DFT results

formula; symmetry; functional; result; experimental value
IrSiS; P2_1/c; r2SCAN meta-GGA; "density 8.77 g/cc; signed distance to the hull of all other phases (positive above) -24 meV per atom; cohesive energy Ec 5.62 eV atom⁻¹"; -
RuZn6; Fm-3m; r2SCAN meta-GGA; "density 7.86 g/cc; signed distance to the hull of all other phases (positive above) -35 meV per atom; cohesive energy Ec 2.32 eV atom⁻¹; total density of states (TDOS) at EF 0.41 per eV per atom"; -
In3AlF6; Immm; r2SCAN meta-GGA; "density 4.54 g/cc; signed distance to the hull of all other phases (positive above) 84 meV per atom; cohesive energy Ec 4.18 eV atom⁻¹"; -
Cu2S; Cmcm; r2SCAN meta-GGA; "density 5.44 g/cc; signed distance to the hull of all other phases (positive above) 19 meV per atom; cohesive energy Ec 3.78 eV atom⁻¹"; "Cu2S (chalcocite, monoclinic, P21/c): density 5.7 g/cm³; Cu2S (phase not stated): cohesive energy 3.55 eV per atom (heats of formation)"